| crystal | case | functional | remark | result |
|---|---|---|---|---|
| the aqueous cleavage of the Ge-Si bond of GeH(OH)2-SiH3 (a cluster model of SiGe) by HF2⁻ | 3 further explicit waters, etchant at 1 mol/L, direct path with no adduct | ωB97M-V/SMD//B3LYP-D4 | this method missed its lab check; the change with temperature is unreliable; ωB97M-V's barriers for Ge and SiGe are far above those from measured etch rates | largest free energy barrier at 80 °C measured from the reactants or any preceding minimum 151.7 kJ mol⁻¹; per-bond log10 TST rate (rate in s⁻¹) for 1 M etchant at T = 80 °C -9.6 |
| conversion of HF and Ge(OH)(GeH₃)₂(SiH₃) to GeF(OH)(GeH₃)₂ and SiH₄ in an aqueous medium | undissociated molecules at 1 mol/L in pure water, no explicit solvent | ωB97M-V/SMD//B3LYP-D4 | checked against only a few measurements; the continuum hydrates HF too weakly | free-energy change ΔG from reactants to products at 25 °C -62.9 kJ mol⁻¹; change in electronic energy on reaction -54.0 kJ mol⁻¹ |
| ferroelectric lithium tantalate | Cu_Li defect | r²SCAN with HSE06 band edges | such peaks were too low in GaN; this method missed its lab check on levels | vertical emission energy for radiative hole capture by the 0 state 1.77 eV |
| clean copper (111) surface | inhibitor layer of butyl(dimethylamino)dimethylsilane (bound by SiMe2(nBu)(NMe2) → SiC8H20N* + ½ H2), 1.48 nm² cell | optB88-vdW//r²SCAN+rVV10 | r2SCAN+rVV10 missed its lab check on layers' densities and losses | saturation density of molecules, until sites are exhausted or further molecules bind over 0.5 eV more weakly than the first 1.3 molecules per nm² |
| gas-phase ion-pair formation e⁻ + Ir(MeCp)2 → Ir(MeCp)⁺ + MeCp⁻ + e⁻ | - | r²SCAN-D4//ωB97X-D3(BJ) | not checked against measurements | thermochemical threshold at 0 K 9.31 eV |
| chlorine-passivated Si₀.₅Ge₀.₅(100)-(2×1) surface with a single Cl on every dimer atom | reaction Cl* + AsH3 → AsH2* + HCl, 1.22 nm² cell, gas at 10 Pa | transition-state theory on optB88-vdW//r²SCAN+rVV10 | r2SCAN+rVV10 missed its lab check on sticking probabilities; one random arrangement of the alloy | lg(r_net / s⁻¹) per site, competing pathways excluded, T = 150 °C -9.4; lg(r_net / s⁻¹) per site, competing pathways excluded, T = 250 °C -7.4; lg(r_net / s⁻¹) per site, competing pathways excluded, T = 350 °C -6.0; lg(r_net / s⁻¹) per site, competing pathways excluded, T = 450 °C -4.9 |
| aqueous cleavage of the Ge-Ge bond of GeH2(GeH3)-GeH3 (a cluster model of germanium) by water (helped by ethylenediamine) | 3 further explicit waters, etchant at 1 mol/L, direct path with no adduct | ωB97M-V/C-PCM//B3LYP-D4 | this method missed its lab check; ωB97M-V's barriers for Ge and SiGe are far above those from measured etch rates | largest free energy barrier at 25 °C measured from the reactants or any preceding minimum 131.7 kJ mol⁻¹; per-bond log10 TST rate (rate in s⁻¹) for 1 M etchant at T = 25 °C -10.3 |
| SiO₂ on Si₀.₇₅Ge₀.₂₅(001) strained to the silicon lattice | Si dangling bond (backed by two Si and one Ge, a model of the Pb1 centre) near the interface, 1.0 Å into the Si0.75Ge0.25 from interface 1, total charge 0, reaction: Si• + HF → Si-F + H | r²SCAN+rVV10 + transition-state theory with a kT/h prefactor | one path at one site in one model; a route with other bond changes is lower; an end point may not be fully relaxed; more than one step, with one saddle converged; the path dips below its start; not checked against measurements | log10(kf/s⁻¹) with zero-point energy correction at 125 °C -6.2; log10(kf/s⁻¹) with zero-point energy correction at 400 °C 1.8 |